First-principles data

FeVF6 (Fm-3m); r2SCAN meta-GGA (remark: not the ground state); density: 3.196 g/cc; mean distance to the closest neighbouring atom: 1.922 angstrom; lattice parameter a: 7.713 angstrom; average distance from the V site to its 6 nearest neighbors: 1.920 angstrom
Mo2Ru4AgAl (R-3m); r2SCAN meta-GGA; V/N: 14.5 Å³/atom
LaIrZn (P-6m2), +0.8% uniaxial strain along [1-100]; r2SCAN+SOC; V/N: 22.0 Å³/atom
Ba2TcH7 (Cm), +4.5% shear, axes [001] and [010]; vdW-DF3-opt2; theoretical bandgap energy: 1.42 eV